{"compound": "amorphous In-Zn-O with In:Zn = 2:1", "system": "Zn atom (neighbours O at 2.04, 2.10, 2.14 and 2.16 Å; H at 1.70 Å; nearest metal Zn at 2.76 Å; 1.7 Å from the defect) at an O vacancy holding one H (charge 0; as H on metal; the missing O was bonded to 2 In and 1 Zn; nearest metals In at 2.0 Å, In at 2.0 Å, Zn at 3.0 Å, Zn at 3.3 Å and In at 3.7 Å)", "method": "LAK on r2SCAN geometries", "remark": "a learned potential made the glass; it may ionize in a larger cell; this form is never the stable one in HSE06", "net s spin on the atom (in its PAW sphere) [electrons]": 0.004, "net p spin on the atom (in its PAW sphere) [electrons]": 0.006, "net d spin on the atom (in its PAW sphere) [electrons]": 0.002}
{"compound": "a 4-atom W cluster on TiN(111), with a full layer of NH in the places of the next N", "system": "unreacted with the surface", "method": "RPBE", "remark": "the same calculation in r2SCAN+rVV10 missed its lab check; a larger cell may hold a lower, longer shape; rests on an intact structure that is metastable against reacting with the surface; an idealized termination", "energy of the heaped or upright form less the flat-lying form [eV]": -4.01}
{"compound": "Ru at an W site in a-Ru46W28N26", "system": "mean over sites", "method": "PBEsol on r2SCAN geometries", "remark": "not checked against measurements; a learned potential made the glass; only 2 sites gave a value", "substitution energy (against bulk Ru and bulk W) [eV]": 0.99}
{"compound": "TiN(001)/monoclinic HfO2(010)/TiN(001) capacitor with excess oxygen (3.7 atoms/nm²)", "system": "N atom (bonded to 6 Ti at 2.08 to 2.17 Å; 3.0 Å from the defect's centre; 2.1 Å into the electrode from the electrode's outer plane) at an N vacancy (4.2 Å into the electrode from the electrode's outer plane) in a stack", "method": "r2SCAN ΔSCF", "remark": "atoms' shifts narrowly missed their lab check; one small model of the interface", "core-level N 1s binding-energy shift (relative to the same atom without the defect) [eV]": 0.17}
{"compound": "(0001)-oriented β-Si3N4 with surface concentrations of 6.0 × 10¹⁴ NH2/cm² and 6.0 × 10¹⁴ NH/cm²", "system": "surface N atom (bonded to 2 H and Si, and to Al of the adsorbate; donating an H bond to N; level with the adsorbate-free surface's top heavy atom; one of 2 alike) beside the adsorbed product of the step N-AlMeCl* + NH3 → N-AlCl(NH2)* + CH4 (earlier: AlMe2Cl monomer binds at N-H and loses Me as CH4), coverage 0.67 per nm²", "method": "r2SCAN+rVV10", "remark": "the product may have lower forms", "bond length N-H [Å]": 1.02, "bond length N-Si [Å]": 1.79, "bond length N-Al (to the adsorbate) [Å]": 2.21, "hydrogen-bond length from H to its acceptor (donated to N) [Å]": 2.16}
{"compound": "Os2Al3-type Ru2Al3(110) with one adsorbed C atom per cell", "system": "155 Å² surface cell", "method": "r2SCAN meta-GGA", "mean Ru-C bond length between added atoms and the substrate [Å]": 1.84}
{"compound": "amorphous 1:2:1 indium-gallium-zinc oxide", "system": "O atom (bonded to 3 In and 1 Ga; 3.86 Å from the defect) at interstitial H (charge -1; as a hydroxyl; nearest metals Zn at 2.3 Å, Zn at 2.4 Å, Ga at 2.5 Å, In at 2.7 Å and In at 3.0 Å)", "method": "r2SCAN meta-GGA", "remark": "not checked against measurements; a learned potential made the glass; metals trap two of the electrons, and in HSE06 such forms are almost never as stable as charge +1; without the cell's charged background, about 0.2 eV higher per unit of positive charge; with the core hole its sign may differ", "initial-state O 1s binding-energy shift (relative to its element's mean in the defect-free film) [eV]": 0.55, "initial-state O 1s binding-energy shift (relative to the same atom without the defect) [eV]": -0.21}
{"compound": "reaction Cu(P(CH3)3)(acac)* → Cu(CH3C(O)CHC(CH2)O)(P(CH3)3)* + H* on Al-terminated θ-CuAl2(001)", "system": "acac: acetylacetonate", "method": "optB88-vdW//rev-vdW-DF2", "remark": "the same calculation in rev-vdW-DF2 missed its lab check; a reactant or product has no intact minimum", "energy of the transition state relative to the gas-phase reactant [eV]": -2.19}
{"compound": "α-GeSe", "space_group": "Pnma", "system": "Sb on Ge's site", "method": "r2SCAN+rVV10 with HSE06 band edges", "remark": "this method missed its lab check", "highest stable charge [e]": 1, "lowest stable charge [e]": -1}
{"compound": "polar orthorhombic Hf0.5Zr0.5O2 (space group Pca2_1) with 6.25% of the cations replaced by La and 3.12% of the anions replaced by F", "system": "stress-free, one quasi-random Hf15Zr15La2O62F2 cell", "method": "r2SCAN+rVV10", "volume per cation site [Å³]": 34.35, "mean polar displacement of the anions from their fluorite sites [Å]": 0.277}
{"compound": "bare Mo(110)", "system": "(diisopropylamino)silane adsorbed on a full inhibitor layer of aniline (bound by aniline → C6H6N* + ½ H2; 2.6 per nm²), less one molecule per cell,, 1.54 nm² cell", "method": "r2SCAN+rVV10", "shortest distance from the molecule's H to the surface's Mo [Å]": 1.79, "shortest distance from the molecule's Si to the surface's Mo [Å]": 2.48, "height of the precursor's Si above the undisturbed layer's top heavy atom [Å]": -0.4, "net Bader charge of the adsorbed molecule [e]": -0.77}
{"compound": "bilayer of WSSe (S-W-Se from the bottom) on MoSSe (Se-Mo-S from the bottom) midway between AbA BaB and AbA CbC stacking", "system": "sites lettered from the bottom, anions in capitals, strained to a common lattice", "method": "RPA@PBEsol on r2SCAN+rVV10 geometries", "remark": "not checked against measurements; sensitive to the layer spacing, which this method didn't relax", "energy relative to AbA BaB stacking [meV per unit cell]": 16.33}